| formula | space group | case | method | result |
|---|---|---|---|---|
| BaMg3GeN4 | Cm, #8 | - | Meep, on r2SCAN with the gap of HSE06 | wire-grid PER at 193 nm 40.3 dB; transmission of the wire grid at 193 nm 26 % |
| Cs3InSb2 | C2/m, #12 | (101) surface | r2SCAN meta-GGA | surface energy per unit area 0.1 J m⁻² |